First-principles data

Pt3S2Se4 (C2/m), sheet, 1 layer / rev-vdW-DF2 / average distance from each atom to its closest neighbor: 2.451 angstrom / vertical height h between the lowest and highest atoms: 2.883 angstrom / length of lattice vector a: 3.649 angstrom / b-axis length: 18.98 angstrom
KAgO2 (P21/c) / MACE-MPA-0 (machine-learned potential) / G_VRH: 21.48 GPa / Hill Young's modulus E_H: 56.54 GPa / Voigt-Reuss-Hill Poisson ratio ν_VRH: 0.316 / longitudinal wave speed c_L in a polycrystal: 4.201 km/s / transverse elastic wave velocity in the polycrystal: 2.179 km/s / elastic Debye temperature θ_D: 285.7 K
hexagonal InNi4Sb (P-6m2, hexagonal) / PBE / density of electronic states g(E) within roughly 0.2 eV on either side of the Fermi level: 0.675 states/eV per atom / G_VRH: 31.71 GPa / Hill Young's modulus E_H: 88.61 GPa / elastic tensor component C11: 212.2 GPa / elastic tensor component C12: 166.2 GPa / elastic tensor component C13: 68.70 GPa
tetragonal ordered Cs0.5Rb0.5Br0.5I0.5 (I4/mmm, tetragonal) / revPBE / formation energy from the elements: -1.62 eV per atom
orthorhombic B4Co2Mo (Immm, orthorhombic) / PET-OMat-S (machine-learned potential) / formation energy from the elements: -0.40 eV per atom
(1 0 0) orthorhombic ordered Nb0.5Ta0.5 surface (Cmmm, orthorhombic), 6.5 Å thick layer / PBEsol / average distance from each atom to its closest neighbor: 2.733 angstrom / height difference between the highest and lowest nuclei in the film: 4.691 angstrom / separation of the closest pair of atoms: 2.709 angstrom
β-tin(IV) nitride, neutral oxygen in an interstitial position (O_i), 28 atoms per supercell / PBE / theoretical gap between the highest occupied and lowest unoccupied levels: 0.143 eV
InOBr (Pmmn) / LDA (remark: doubtful) / harmonic average of the effective mass of holes over crystal directions: 1.876 mₑ
cubic K4SnTe4 (P-43m, cubic) / PBEsol / length of lattice vector a: 7.138 angstrom
(1 1 0) orthorhombic molybdenum tetraboride surface (Immm, orthorhombic), 15.2 Å thick layer / revPBE / electron work function: 4.95 eV
(11-20) rhombohedral C2NbSi surface (R3m, rhombohedral), 8.0 Å thick layer / r2SCAN+rVV10 (remark: doubtful: it includes the strain energy of another functional's geometry) / surface energy γ: 2.04 J/m2
VNi2, (001) film, about 8 Å thick / r2SCAN / density of electronic states g(E) within roughly 0.2 eV on either side of the Fermi level: 1.368 states/eV per atom
TaMo (Cmmm), (100) surface, 11.2 Å film / SevenNet-0 (machine-learned potential) / surface energy γ: 2.78 J/m2
hexagonal MoN2V (P-6m2, hexagonal) / PBEsol / length of lattice vector a: 2.778 angstrom / lattice constant c: 10.91 angstrom
zinc-blende SiGe (F-43m), (110) surface, 9.8 Å film, hydrogen-capped / PBEsol / electron affinity χ: 3.51 eV
(0 0 1) tetragonal HfNb2O6 surface (P4_2/mnm, tetragonal), 17.9 Å thick layer / PBEsol / surface energy γ: 1.11 J/m2